First-principles data

the polar Pca2₁ phase of Hf<sub>0.5</sub>Zr<sub>0.5</sub>O<sub>2</sub> with 6.25 cat.% Er and compensating vacancies on 1.56% of O sites ((111) film at 0% biaxial strain, one quasi-random Hf15Zr15Er2O63 cell, uniform polarization reversal with the polar and spacer layers swapping roles) was studied in r²SCAN+rVV10 (remark: this method missed its lab check; real films switch at far lower fields), where its E<sub>c</sub> (intrinsic, max. path slope, forward) equals 10.7 MV/cm and its intrinsic switching field from the maximum slope of the energy path, backward equals 9.1 MV/cm.
Within optB88-vdW//rev-vdW-DF2, the reaction Al(Me-amd)(C2H5)* → Al(Me-amd)* + C2H5* on Al-terminated NiAl(100) (Me-amd: N,N'-dimethylacetamidinate) (remark: this method puts whole depositions too far uphill) is found to have an energy of reaction with all species adsorbed separately of 0.03 eV.
Within HSE06, C-site Cu (Cu<sub>C</sub>) in 3C-silicon carbide (charge +2, 1 unpaired electron) (remark: rough, as its electronic state depends on the k-points) is found to have a Cu–Si distance to the 3 nearest Si neighbors of 2.20 Å, a Cu–Si bond-stretching force constant (3 nearest Si neighbours) of 8.9 eV/Å², a distance between Cu and its 4th closest Si neighbour of 2.20 Å and a k<sub>stretch</sub>(Cu–Si) for the 4th nearest Si of 9.7 eV/Å².
Mo-site Au (Au<sub>Mo</sub>) in α-molybdenum(VI) oxide was studied in r²SCAN+rVV10 with HSE06 band edges, where its upper limit of the stable charge-state range equals 1 e.
Within PBEsol ΔSCF on r²SCAN+rVV10 geometries, a C atom (bonded to H and 2 C; one of 3 alike) of intact adsorbed pyridine on OH-terminated amorphous Ta<sub>2</sub>O<sub>5</sub> (4.7 OH nm⁻²) (coverage 0.79 per nm²) (remark: not checked against measurements; one small patch, and a learned potential made the glass; the surface is metastable, as it has a lower form) is found to have a core-level C 1s binding-energy shift relative to C bonded to H and 2 C in gaseous pyridine, a mean over 3 such atoms of -0.88 eV.
Within rev-vdW-DF2//r²SCAN+rVV10, the reaction Cu* + 2 H(Me2amd)(g) → Cu vacancy holding 2 H + Cu(Me2amd)2(g) (Me2amd = N,N'-dimethylacetamidinate) at a top Cu atom (originally bonded to 3 O) on CuO(111) at zero adsorbate coverage (1.39 nm² cell) (remark: r2SCAN+rVV10 missed its lab check on which materials etch; another spin state is close in energy; its electronic state is in doubt; r2SCAN+rVV10 distorts this crystal's cell) is found to have a ΔE<sub>rxn</sub> per atom removed (overall reaction) of 0.52 eV.
Within r²SCAN+rVV10, polar orthorhombic (Pca21) Hf0.5Zr0.5O2 with Mg on 6.25% of the cation sites and compensating vacancies on 3.12% of the O sites ((111) film at -2% biaxial strain, one quasi-random Hf15Zr15Mg2O62 cell, single domain, axis 1 the long one and 3 along the polarization as counted from fluorite) (remark: not checked against measurements) is found to have a d<sub>33</sub>,eff of a clamped film along the film normal of -3.48 pm/V.
The Hf-C pair (Hf<sub>Si</sub>–C<sub>Si</sub>) in β-silicon nitride (charge -3, spin 1/2, about C1 symmetry, nucleus: N with 1 C at 1.38 Å, 1 Si at 1.70 Å and 1 Hf at 2.03 Å, 1.38 Å from the atom with the most spin) was studied in HSE06, where its nitrogen-14 hyperfine interaction tensor eigenvalue closest to zero equals -6.34 MHz, its intermediate-magnitude principal value of the ¹⁴N hyperfine tensor equals -6.95 MHz, its A(¹⁴N) principal value (largest in magnitude) equals 7.89 MHz and its core-polarization contribution to the ¹⁴N isotropic hyperfine coupling constant equals -4.01 MHz.
Bi-site Ru (Ru<sub>Bi</sub>) in Aurivillius-phase SBT (space group Cmc2<sub>1</sub>) was studied in r²SCAN with HSE06 band edges (remark: less sure for a partly filled d or f shell; the host's gap is unsure), where its (+1/+2) CTL above the VBM equals 1.96 eV, its (+1/+2) CTL below the CBM equals 1.81 eV, its (0/+1) CTL above the VBM equals 2.40 eV, its donor ionization energy (0/+1) equals 1.36 eV, its acceptor ionization energy (−1/0) equals 3.08 eV and its (−1/0) CTL below the CBM equals 0.69 eV.
Within r2SCAN, an In atom (bonded to 5 O; 3.04 Å from the defect) at interstitial H (charge +1; as a hydroxyl; nearest metals In at 2.5 Å, In at 2.6 Å, Zn at 2.7 Å, In at 2.8 Å and Zn at 2.9 Å) in amorphous In-Zn-O with In:Zn = 2:1 (remark: not checked against measurements; a learned potential made the glass; without the cell's charged background, about 0.2 eV higher per unit of positive charge; with the core hole its sign may differ) is found to have an initial-state contribution to the In 1s binding energy shift from the average over In atoms in the defect-free film of -0.21 eV and an initial-state indium 1s core-electron binding energy minus that of the same atom without the defect of -0.12 eV.
Within r²SCAN with half a core hole, an O atom (neighbours Ga at 1.87 Å (which has 4 O), Zn at 1.96 Å (4 O), Zn at 2.04 Å (5 O), Zn at 2.08 Å (4 O)) in amorphous In-Ga-Zn oxide (In:Ga:Zn = 5:1:3) (defect-free, quenched sample 5, 1 eV broadening, energy scale calibrated to ZnO's measured peak) (remark: such values missed their lab check; a learned potential made the glass) is found to have a rising-edge energy at 0.25 Mb in the O K-edge absorption spectrum of 532.82 eV, an O K-edge absorption centroid position in the 528–548 eV window of 538.99 eV, a position of the 1st of 2 absorption peaks at the O K edge of 535.3 eV and an O K-edge absorption peak energy (2nd of 2 peaks) of 544.8 eV.
Within ωB97X-D3(BJ), the formation of CH<sub>3</sub>SiHClSiCl(CH<sub>3</sub>)CH<sub>3</sub> from SiCl(CH<sub>3</sub>)<sub>3</sub> and SiHCl via gas-phase insertion is found to have an internuclear separation of the reacting Si–C bond in the first reactant of 1.86 Å, a Si-C Mayer BO (reacting bond, reactant 1) of 1.15 and a Hirshfeld stockholder charge of the first reactant's silicon atom of 0.39 e.